Within harmonic transition-state theory on RPBE//rev-vdW-DF2, SiHCl3* → SiHCl2* + Cl* on Si-terminated tetragonal WSi2(112) with 14.5 preadsorbed Si atoms/nm² (slab area 1.24 × 10⁻¹⁴ cm² per cell) (remark: an adsorbed state may be short-lived; the search may have missed a lower arrangement of the layer; the saddle is mainly another motion than the bond's breaking; the reactant is unbound in this method, so this means little) is found to have a log10(k1/s⁻¹), forward step, T = 200 °C of 5.5, a log10(k1/s⁻¹), forward step, T = 300 °C of 6.7 and a log10(k1/s⁻¹), forward step, T = 400 °C of 7.5.
The Lu_{Hf}-C_{O} complex in monoclinic HfO2 (#14) (charge 0, spin 1/2, on the O site with 3 Hf at a mean 2.08 Å, about C1 symmetry, nucleus: Hf with 7 O at 2.05 to 2.22 Å, 3.07 Å from the atom with the most spin) was studied in DD-PBE0 on HSE06 geometries, where its net spin within the atom's Voronoi cell equals 0.007 electrons.
Within HSE06 on r²SCAN geometries, an O atom (bonded to 1 Ga and 3 Zn; 3.18 Å from the defect) at interstitial H (charge -1; as a hydroxyl; nearest metals Zn at 2.6 Å, Zn at 2.6 Å, Zn at 2.6 Å, Ga at 2.7 Å and Zn at 2.7 Å) in amorphous In-Ga-Zn oxide (In:Ga:Zn = 1:3:6) (remark: such values missed their lab check; a learned potential made the glass; metals trap two of the electrons, and in HSE06 such forms are almost never as stable as charge +1; includes a lasting rearrangement of the glass; the sign means little, as η is near 1) is found to have a ¹⁷O quadrupolar coupling constant C_Q of 3.71 MHz.
Within BEEF-vdW on rescaled rev-vdW-DF2 geometries, inward diffusion of N at the ferromagnetic Ni(111) surface (2.1 × 10¹⁴ N atoms/cm², migration from the most favorable site no deeper than 2.15 Å to the most favorable one 2.15–4.3 Å deep) (remark: the same calculation in rev-vdW-DF2 missed its lab check) is found to have an overall electronic energy barrier (w/o ZPVE) of 1.86 eV.
Within harmonic transition-state theory on RPBE//rev-vdW-DF2, the elementary step Al(CH3)2I* → Al(CH3)I* + CH3* over Al/Cu-terminated η2-CuAl(001) with lattice axes ordered b < c < a is found to have a log10(k1/s⁻¹), forward step, T = 200 °C of 11.5, a log10(k1/s⁻¹), forward step, T = 300 °C of 11.8, a log10(k1/s⁻¹), forward step, T = 400 °C of 12.0, a log₁₀(k_−1/s⁻¹), reverse step, per site with θ = 1 for each reacting adsorbate, T = 300 °C of 8.8 and a log10 of the probability of reaction per surface impingement from the gas at 300 °C of -0.4.
Within ωB97M-V/SMD//B3LYP-D4 with 12 explicit outer waters plus a DLPNO-CCSD(T) correction found without them, the formation of the [Sn(HPO4)(OH)3(H2O)2]⁻ anion by H⁺ release from aqueous [Sn(H2PO4)(OH)3(H2O)2] (ligand, in any protonation state: phosphate) (remark: the same calculation in ωB97M-V/SMD missed its lab check; the method's mean absolute error on like measurements is 1.9 log units) is found to have an ionisation constant pKa at 25 °C of 3.8.
beryllium-doped GaAlAs2 (P-4m2) containing 6.8×10²⁰ cm⁻³ of substitutional Be_Al (6.25% of that sublattice) (neutral dopants arranged periodically in an ordered alloy, fixed undoped r2SCAN cell, without spin-orbit interaction) was studied in r2SCAN (remark: not checked against measurements), where its number of free holes contributed by each dopant atom equals 1.
the gas-phase ligand-exchange reaction TaF5 + BBr3 → TaBrF4 + BBr2F was studied in ωB97M-V//ωB97X-D3(BJ) (remark: not checked against measurements; part of the path wasn't followed, so the barrier may be higher), where its ΔH‡ (298 K, singlet, vs. separated reactants) equals -13.6 kJ/mol.
Within r²SCAN+rVV10//rev-vdW-DF2, CH3CHCH2* → CH2CHCH2* + H* on Ir(100) (remark: the same calculation in rev-vdW-DF2 missed its lab check) is found to have an Ea from the adsorbed reactant of 0.26 eV and an ETS − E(gas-phase reactant) of -1.69 eV.
Within r²SCAN+rVV10, a C dangling bond on a C adatom above a subsurface second-layer C, back-bonded to three Si, near the interface of SiO2 with the polar (0001) and (000-1) faces of 4H-SiC (0.5 Å into the amorphous SiO2 from interface 1, the Si face, (0001), of 4H-SiC against SiO2, total charge 0, reaction: C• + HF → C-F + H) (remark: one path at one site in one model; a route with other bond changes is lower; the released atom ends up bonded, not free; an end point may not be fully relaxed; the climb out of an intermediate well exceeds this barrier; more than one step, with one saddle converged; not checked against measurements) is found to have a barrier height for the reverse reaction of 1.91 eV.
Within RPBE, near-interface Si dangling bond (back bonds: 2 Si, 1 O) in Al2O3 on Si(001) (0.6 Å into the Si from interface 2, the lower (001) face of Si against Al2O3, total charge 0, reaction: Si• + HCl → Si-Cl + H) (remark: one path at one site in one model; the released atom ends up bonded, not free; an end point may not be fully relaxed; the path dips below its end; not checked against measurements) is found to have a formation energy of the final state from the neutral dangling bond and gas-phase HCl of 0.40 eV.
B on Al's site next to Ga on Al's site in wurtzite AlN (P63mc) (charge +1, spin 1/2, about C1 symmetry, nucleus: Al with 4 N at 1.87 to 1.90 Å, 1.9 Å from the atom with the most spin) was studied in HSE06 (remark: the isotropic part lacks core polarization), where its ²⁷Al isotropic hyperfine coupling constant equals -24.5 MHz and its b(²⁷Al) = (A∥ − A_iso)/2 equals 1.39 MHz.
Within r²SCAN+rVV10, wz-AlN:Sr,Sn with 25% Sr and 25% Sn as percentages of all cation sites (stress-free, single Al24Sr12Sn12N48 special quasirandom structure, collective polarization reversal through the hexagonal-BN-like intermediate) (remark: not checked against measurements) is found to have a polarization switching barrier of 278.0 meV per formula unit, an energy of the switched state relative to the initial state, with the dopant sites unchanged of -7.4 meV per formula unit and a half the switched polarization along c of 105.9 μC/cm².
Within DD-PBE0 on HSE06 geometries, Ir on Ti's site in rutile TiO2 (P42/mnm) (charge +2, spin 3/2, about D2h symmetry, nucleus: Ti with 6 O at 1.93 to 2.06 Å, 3.63 Å from the atom with the most spin, mean of 4 alike) (remark: hardly checked against measurements for such a metal) is found to have a ⁴⁷Ti isotropic hyperfine coupling constant of -0.70 MHz and a ⁴⁷Ti anisotropic hyperfine coupling b (A∥ = a + 2b) of -0.16 MHz.
The recoil ejection of N from the surface of β-phase Si3N4(10-10) functionalized with 4.5 NH2 nm⁻² and 4.5 NH nm⁻² (primary knock-on atom N, 2.70 Å deeper than the outermost atom, 3 N–Si bonds to the slab, directed along the normal toward vacuum, 1.32 nm² cell, 0 K) was studied in r²SCAN molecular dynamics (remark: not checked against measurements), where its estimated residual outward kinetic energy of N after escape, for a recoil energy of 17.59 eV equals 1.25 eV and its estimated residual outward kinetic energy of N after escape, for a recoil energy of 19.88 eV equals 3.97 eV.
A Ga atom (bonded to 4 O at 1.79 to 1.88 Å) in amorphous multicomponent oxide with In, Ga and Zn cations in a mole ratio of 1:4:1 (quenched structure 4, no defects) was studied in r²SCAN with semicore states (remark: such values missed their lab check; a learned potential made the glass), where its NQCC C_Q for Ga-71 equals -21.3 MHz.
Cr on Al's site in rhombohedral LaAlO3 (R-3c) (in its lowest form at each charge) was studied in DD-r²SCAN (remark: rough, as the host's stress is far from linear; not checked against measurements), where its pressure coefficient of ε(+1/0) − EV equals 17 meV/GPa and its pressure dependence of the (+1/0) level depth below EC, d(EC − ET)/dP equals -25 meV/GPa.
Within LDA, polar orthorhombic (Pca21) HfO2 with La on 6.25% of the cation sites and compensating vacancies on 1.56% of the O sites ((111) film at -3% biaxial strain, one quasi-random Hf30La2O63 cell, uniform polarization reversal with oxygen crossing the cation planes, through Pbcm) (remark: not checked against measurements) is found to have a polarization switching barrier of 123.4 meV per formula unit, an energy of the switched state relative to the initial state, with the dopant sites unchanged of 14.3 meV per formula unit and a half the switched polarization along c of 63.5 μC/cm².
Within ωB97M(2) with measured sublimation enthalpies and rev-vdW-DF2's formation energy of the solid, the deposition of solid TiSi2 by TiI4(g) + Si2Cl6(g) + 5 H2(g) → TiSi2(s) + 6 HCl(g) + 4 HI(g) (remark: the same calculation in ωB97M-V missed its lab check) is found to have a change in enthalpy on reaction, ΔH, at 298 K of 6.66 eV.
Within r²SCAN on HSE06 geometries, Mg on Si's site next to interstitial C in 4H-SiC (P63mc) (4H polytype, charge -1, spin 1/2, on the quasi-cubic site of Si, about Cs symmetry, nucleus: Si with 4 C at 1.78 to 1.87 Å, 1.78 Å from the atom with the most spin, mean of 2 alike) (remark: the isotropic part lacks core polarization) is found to have a ²⁹Si isotropic hyperfine coupling constant of -94.4 MHz and a b(²⁹Si) (A∥ = a + 2b) of -11.2 MHz.
An O atom (in C4H10InO3; bonded to O and In; accepting an H bond from O) of the adsorbed product of the step O-InEt2* + O3 → O-InEt(OOOEt)* (earlier: InEt3 binds at O-H and loses Et as C2H6) on low-cristobalite SiO2 (101) facet terminated by single silanols at 4.9/nm² (adsorbed at an areal density of 0.61/nm²) was studied in PBEsol ΔSCF on r²SCAN+rVV10 geometries (remark: its lab check passed, but had no case like this; the product may have lower forms), where its O 1s binding energy (referenced to the vacuum level of the adsorbate-free surface, calibrated to one measured line) equals 537.83 eV and its O 1s CLS relative to the substrate component equals -0.11 eV.
Within DD-PBE0 on HSE06 geometries, Si on Al's site next to a vacancy of O in theta-Al2O3 (C2/m) (charge 0, spin 1/2, on the Al site with 4 O at a mean 1.77 Å and the O site with 3 Al at a mean 1.79 Å, about C1 symmetry, nucleus: O with 3 Al at 1.76 to 1.86 Å, 3.36 Å from the atom with the most spin) is found to have a ¹⁷O A_iso of -33.5 MHz, an anisotropic ¹⁷O hyperfine coupling constant b (A∥ = a + 2b) of -2.70 MHz, an eQV_zz/h at the ¹⁷O nucleus of 4.22 MHz and a net spin within the atom's Voronoi cell of 0.023 electrons.
The Va_{Zr}-C_{i} complex in AlZr3 (#221) was studied in r²SCAN + defect scattering theory (remark: not checked against measurements; probably only metastable against splitting into two defects), where its specific residual resistivity (dilute limit) equals 51.2 μΩ cm per at.%.
SiH3 adsorbate on CoSi2(111) (Si termination) precovered with diisopropyl-diazabutadiene at 0.7 nm⁻² (1.49 nm² cell, iPr-dad: 1,4-diisopropyl-1,4-diazabutadiene) was studied in RPBE//rev-vdW-DF2 (remark: the same calculation in rev-vdW-DF2 missed its lab check on clean surfaces), where its formation energy relative to SiH4(g) and H2(g) equals -0.49 eV.
CH2 adsorbed on Ru(0001) precovered with 11.8 O per nm² (1.02 nm² cell) was studied in RPBE//rev-vdW-DF2 (remark: the same calculation in rev-vdW-DF2 missed its lab check on clean surfaces), where its formation energy relative to CH4(g) and H2(g) equals 1.89 eV and its ΔE_ads relative to the clean surface (positive = weaker adsorption) equals 0.94 eV.
Within CCSD(T)//ωB97X-D3(BJ), the electron-impact fragmentation of TiCl3(OAc) gas into the cation TiCl2(OAc)⁺ and the atomic anion Cl⁻ (remark: not checked against measurements; some of this molecule's thresholds have a large triples correction) is found to have a 0 K thermochemical threshold energy of 7.70 eV.
the gas-phase abstraction Sc(Me-amd)Cp2 + H → Sc(CH3NC(CH2)NCH3)Cp2 + H2 (Me-amd: N,N'-dimethylacetamidinate) was studied in ωB97X-D3(BJ), where its reaction entropy ΔSr (298 K, 1 bar) equals 7.0 J/(mol K) and its ΣZPE(products) − ΣZPE(reactants) equals -9.1 kJ/mol.
Within r²SCAN+rVV10, hexagonal La2O3(0001) with 5.8 HBr nm⁻² adsorbed on the initially clean surface (periodic surface cell, 1.20 nm² in area) (remark: a rebuilt layer, which a real surface needn't reach; from a provisional projection) is found to have a mean ICOHP of the intact O–La back bonds before modification, for surface O bonded to 1 H of the added atoms of -2.35 eV and a ⟨ICOHP⟩ of intact O–La backbonds, after modification, surface O with 1 added H of -1.83 eV.
Within r²SCAN+rVV10//rev-vdW-DF2, the reaction WOCl4(g) + 1/2 (CH3)2NNH2(g) → W(s) + CO(g) + 1/2 N2(g) + 4 HCl(g) (remark: this method missed its lab check, putting depositions too far uphill) is found to have a ΔE_rxn (electronic) of 3.40 eV, a reaction free energy at 200 °C with each gas at 1 bar of 0.25 eV, a reaction free energy at 300 °C with each gas at 1 bar of -0.31 eV and a reaction free energy at 400 °C with each gas at 1 bar of -0.86 eV.
the breaking of the Al-O bond in a cluster model of Al2O3, Al(OH)2(H2O)-OAl(OH)2(H2O), on reaction with H2PO4⁻ in the aqueous phase (3 additional explicit water molecules, 1 M etchant, pathway in which the metal first binds the incoming group) was studied in ωB97M-V/C-PCM//B3LYP-D4 (remark: this method missed its lab check; the metal has fewer neighbors than in many solids, so may react far more easily than its film; the metal may hold too few waters; ωB97M-V's barriers on metals are below measured ones; forms with a further bridge, which can be much lower, were left out), where its Gibbs free energy of activation ΔG‡ at 25 °C for the greatest climb from the reactants or any previously reached minimum equals 35.6 kJ/mol and its log10 of the reaction rate per bond in 1/s from the Eyring equation at 25 °C with 1 M etchant equals 6.6.
Within transition-state theory on r²SCAN+rVV10, the reaction As-As + H2 → As-H + H-As of one molecule with one As-As bond in glassy As2Se3 (at one 2.54 Å bond picked for a low product, with the attacked As bonded to 2 Se and 1 As, and the leaving As to 2 Se and 1 As at angles of 84° and 114° to the bond) (remark: not checked against measurements; a learned potential made the glass; rough, as the saddle's unstable mode wasn't resolved; a higher saddle may lie on the way; no tunnelling or back reaction) is found to have a log10(A/s⁻¹) at 25 °C (ZPE term included in A) of 11.9, a log₁₀ k (k in s⁻¹, from the reactant complex, 400 °C) of -1.5, a log10 of the number of reactions per bond per second at 400 °C when equilibrated with the gas at 1 bar of -7.2, a log10(A/s⁻¹) at 400 °C (ZPE term included in A) of 11.6, a log₁₀ k (k in s⁻¹, from the reactant complex, 900 °C) of 3.9 and a log10 of the number of reactions per bond per second at 900 °C when equilibrated with the gas at 1 bar of -1.2.
Within r2SCAN, an O atom (bonded to 1 In, 2 Ga and 1 Zn; 3.50 Å from the defect) at an O vacancy holding one H (charge -1; as H on metal; the missing O was bonded to 2 In and 2 Ga; nearest metals In at 1.6 Å, In at 2.1 Å, Ga at 2.2 Å, Ga at 2.3 Å and Zn at 3.4 Å) in amorphous multicomponent oxide with In, Ga and Zn cations in a mole ratio of 2:3:1 (remark: such values missed their lab check; a learned potential made the glass; metals trap two of the electrons, and in HSE06 such forms are almost never as stable as charge +1; the sign means little, as η is near 1) is found to have a ¹⁷O quadrupolar coupling constant C_Q of 2.13 MHz and an electric field gradient asymmetry parameter of 0.98.